Simulation summary

Formula	System	Method	Remark	Result
OH-terminated α-cristobalite SiO$_2$(101) with 4.9 single Si-OH groups per nm²	band of the O-H stretch of OH bonded to Y (one mode per cell) at the reacting site before the step Y-O-H* + HfCl4 → Y-O-HfCl3* + HCl (earlier: YCp3 binds at O-H and loses Cp as CpH, then H2O replaces the grafted group's Cp with OH, releasing CpH (twice)), 1.6 nm² supercell	rev-vdW-DF2	such values missed their lab check in r2SCAN+rVV10; one OH had gained or lost an atom beforehand, which the equation doesn't show	harm. freq. 3800 cm⁻¹
hydroxylated hexagonal La$_2$O$_3$(0001) surface with 10.0 OH/nm²	band of the antisymmetric La-O stretch of OH bonded to three La (mixed with the bend of OH bonded to three La; 2 modes per cell) at the reacting site after the step O-H* + MoO2Cl2 → O-MoO2Cl* + HCl, 1.2 nm² supercell	DFT-PBEsol	such values missed their lab check in r2SCAN+rVV10; one of several forms of this termination; the product may have lower forms; less sure, as it couples to atoms that were held	harmonic band position averaged over modes with intensities as weights 412 cm⁻¹
otherwise H-covered Si(111)	band of the bend of SiH bonded to three Si (4 modes per cell) beside the reacting site before the step SiHCl3(g) → SiHCl2* + Cl* (at two neighbouring top atoms (bare Si and bare Si)), 1.2 nm² cell	rev-vdW-DF2	-	harmonic band position averaged over modes with intensities as weights 602 cm⁻¹
β-Si$_3$N$_4$(0001) with 6.0 NH$_2$/nm² and 6.0 NH/nm²	band of the N-H stretch of weakly hydrogen-bonded NH bonded to Hf and Si (one mode per cell) at the reacting site after the step N-Hf(NH2)(NMe2)2* + NH3 → N-Hf(NH2)2(NMe2)* + HNMe2 (earlier: Hf(NMe2)4 binds at N-H and loses NMe2 as HNMe2, then NH3 replaces the grafted group's NMe2 with NH2, releasing HNMe2), 1.5 nm² supercell	rev-vdW-DF2	such values missed their lab check in r2SCAN+rVV10; the product may have lower forms	harm. freq. 3433 cm⁻¹
GaN(10$\bar{1}$0), clean surface	band of the antisymmetric C-H stretch of CH3 bonded to Si (the 2nd highest in wavenumber of 3 such; 2 modes per cell) at the reacting site after the step SiMe3(NMe2) → SiMe3* + NMe2*, 1.0 nm² supercell	rev-vdW-DF2	the product may have lower forms	harmonic band position averaged over modes with intensities as weights 3009 cm⁻¹